First-principles data

| formula | system | method | remark | result |
|---|---|---|---|---|
| gas-phase dissociative electron attachment e⁻ + BCl2(OiPr) → BCl2 + OiPr⁻ | - | B2GP-PLYP-D3(BJ)//ωB97X-D3(BJ) | not checked against measurements | Eth (thermochemical, 0 K) 4.13 eV |
| gas-phase dissociative ionization e⁻ + SnH2(vinyl) → SnH2 + C2H3⁺ + 2 e⁻ | - | B2GP-PLYP-D3(BJ)//ωB97X-D3(BJ) | not checked against measurements | Eth (thermochemical, 0 K) 10.65 eV |
| amorphous HfO2 with 6.7 OH per nm² | reaction O-H* + HfCp2Cl2 → O-Hf(C5H5)2Cl* + HCl (HfCp2Cl2 = dichlorobis(cyclopentadienyl)hafnium) at a full inhibitor layer of bis(dimethylamino)dimethylsilane (bound by SiMe2(NMe2)2 + H* → SiC4H12N* + C2H7N; 1.7 per nm²), 1.19 nm² cell, gas at 10 Pa | transition-state theory on r2SCAN+rVV10 | not checked against measurements; from a constrained structure, not a true saddle; one patch of a glass that a learned potential made; with estimated vibrations | base-10 logarithm of the per-site net rate in s⁻¹ at 150 °C, assuming no competing reactions -12.1; base-10 logarithm of the per-site net rate in s⁻¹ at 250 °C, assuming no competing reactions -9.6; base-10 logarithm of the per-site net rate in s⁻¹ at 350 °C, assuming no competing reactions -7.8 |
| (001)-oriented polar orthorhombic Hf0.5Zr0.5O2 (space group Pca2_1) between short-circuited tungsten-terminated WN(0001) electrodes | 8 cation planes thick, ordered alloy, NiAs-type WN strained to fit the film, abrupt single-domain model, polarization counted from cubic fluorite, planes counted from the interface that the polarization points away from | r2SCAN+rVV10 | not checked against measurements; the electrode is strained by up to 7.2% | PDOS of cation plane 7 at the Fermi level 0.0069 per eV per cation; PDOS of cation plane 8 at the Fermi level 0.16 per eV per cation |
| electron-impact dissociative attachment of SiFCl2 gas forming SiFCl and Cl⁻ | - | ωB97M-V//ωB97X-D3(BJ) | not checked against measurements | Eth (thermochemical, 0 K) -0.98 eV |
| amorphous InGaZnO4 of low density (4.75 g/cm³) | O atom (neighbours Ga at 1.82 Å (which has 4 O), Zn at 1.95 Å (4 O), In at 2.08 Å (5 O)), defect-free, quenched sample 4, 1 eV broadening, energy scale calibrated to ZnO's measured peak | r2SCAN with half a core hole | such values missed their lab check; a learned potential made the glass | oxygen K-edge XAS onset (0.25 Mb cross-section threshold) 531.96 eV; E_centroid (O K-edge XAS, 528–548 eV) 539.05 eV; oxygen K-edge absorption peak energy (1st of 4 peaks) 534.1 eV; E_peak (O K-edge XAS, 2nd of 4 peaks) 535.8 eV; O K-edge absorption peak energy (3rd of 4 peaks) 539.3 eV; E_peak (O K-edge XAS, peak 4 of 4) 541.1 eV |
| the aqueous cleavage of the Si-Si bond of SiF-Si under the dimer of a nine-atom cage cut from Si(100) and capped with H (a cluster model of silicon) by water | 3 further explicit waters, in pure water, direct path with no adduct | ωB97M-V/SMD//B3LYP-D4 | this method missed its lab check; a structure keeps a stray imaginary mode; the vibrations don't confirm a saddle | electronic energy of the first transition state relative to the separated reactants (Si-O forms, Si-Si breaks and 2 H transfers) 54.1 kJ/mol |
| reaction Ru(hfac)* → Ru(CF3C(O)CC(CF3)O)* + H* on Ru(0001) | hfac: hexafluoroacetylacetonate | harmonic transition-state theory on rev-vdW-DF2 | this method missed its lab check on barriers | log10 k_fwd (s⁻¹) at 200 °C 10.8; log10 k_fwd (s⁻¹) at 300 °C 11.3; log10 k_fwd (s⁻¹) at 400 °C 11.6; log10 of the site-normalized backward rate constant in s⁻¹ at unit coverages, 300 °C 7.8 |
| two-atom system of uncharged Mo and Ba in free space | lowest-lying state found, classical elastic scattering, repulsive part of the interaction, Ba initially at rest, vs. Mo lab kinetic energy | scalar-relativistic r2SCAN | not checked against measurements | nuclear stopping cross-section εn at an incident energy of 170 eV 451 eV Å²; nuclear stopping cross-section εn at an incident energy of 510 eV 873 eV Å²; nuclear stopping cross-section εn at an incident energy of 1699 eV 1610 eV Å²; nuclear stopping cross-section εn at an incident energy of 5096 eV 2610 eV Å² |
| ClF3 on the 2×1 Si(100) surface, each dimer half OH- and half H-terminated, with the OH ends all on one side of the row | coverage 0.85 per nm², reacted: split into Cl (on Si) and 3 × F (on Si), 3 Cl-F bonds opened | rev-vdW-DF2//r2SCAN+rVV10 | not checked against measurements; other products may be lower | reactive adsorption energy from the gas (negative if exothermic) -10.36 eV |
| Ge-H hydrolysis of GeH(GeH3)2-H by H2O (Ge cluster model, aqueous) | no further explicit waters, etchant at 1 mol/L, direct path with no adduct | r2SCAN-D4/SMD//B3LYP-D4 | this method missed its lab check; ωB97M-V's barriers for Ge and SiGe are far above those from measured etch rates | Gibbs free energy barrier at 25 °C (largest rise from the reactants or any preceding minimum) 201.3 kJ/mol; log10 of the reaction rate per bond in 1/s from the Eyring equation for pure water at 25 °C -22.5 |
| rutile cell of 12 TiO2 formula units with 2 Ti replaced with Lu and 1 O atom removed | lowest-energy config. found, stress = 0, SG Pm, ideal rutile axes a ≤ b | r2SCAN+rVV10 | not checked against measurements; the rutile cell can't hold a distortion that may lower it; undoped rutile TiO2 comes out much too soft; includes local shifts around the defects | site-averaged Ti polar displacement δa 0.040 Å; b component of the average Ti polar displacement 0.040 Å; polar displacement parallel to c averaged over titanium sites 0.017 Å |